Simulation summary

gaseous YCl3(CO)⁺, doublet, cation of: carbonyltrichloroyttrium / ωB97X-D3(BJ) / ∠(Cl–Y–Cl)_max 123 degrees